DFT results

compound & symmetry & theory & volume [Å³ per atom] \\
\hline
LaSe$_4$Ta & Cmc2$_1$, No. 36 & MACE-MPA-0 (machine-learned potential) & 27 \\